Computed values

| crystal | space group | system | theory | result |
|---|---|---|---|---|
| AgBiSF2 | Cmcm | (100) surface, 7.6 Å film | r2SCAN meta-GGA | electron affinity 3.30 eV |
| Rh<sub>5</sub>Zn<sub>4</sub>Si | P4/mmm | (110)-oriented surface, 8.3 Å film | DFT (PBEsol) | density of states within about 0.2 eV of the Fermi level 0.627 states/eV per atom |